Calculated properties

| formula | symmetry | case | theory | remark | result |
|---|---|---|---|---|---|
| Si₂Te₃S | #5 | - | DFT (PBEsol) | - | volume 29.9 Å3/atom |
| In3Al2P2As3 | Cm | (010) surface, 4.1 Å film | r2SCAN meta-GGA | - | electron affinity (EA) 3.55 eV |
| (010)-oriented MgZn₂S₃ surface | #8 | t_film = 5.7 Å | CHGNet 0.3.0 (machine-learned potential) | - | γ_surf 0.41 J/m^2 |
| Ni₂B | #140 | B-site C (CB), 1 of 8 replaced | DFT (PBE) | doubtful: it includes the strain energy of another functional's geometry | substitution energy E_sub 2.26 eV |
| FeCo₂O₄ | #74 | Co-site Mn (MnCo) (4-fold site), Mn doping level: 12.5% | r2SCAN meta-GGA | - | density of electronic states g(E) within roughly 0.4 eV on either side of the Fermi level 0.203 states/eV per atom; electron spin polarization in an energy window around EF -24.27 %; cell spin magnetic moment 34 μ_B; largest atomic spin magnetic moment 4.390 μ_B |
| SnGe | F-43m | - | LDA+SOC | doubtful | density of electronic states g(E) within roughly 0.2 eV on either side of the Fermi level 0.051 states/eV per atom |
| Y₂Sc₂InN₅ | #12 | neutral Y vacancy (VY), supercell size: 30 atoms | DFT (PBEsol) | doubtful | cell spin magnetic moment 0.057 μ_B; largest atomic spin magnetic moment 0.008 μ_B |
| Cd₂HgZn₅S₈ | #6 | - | PET-OMat-S (machine-learned potential) | - | bulk modulus K 61 GPa |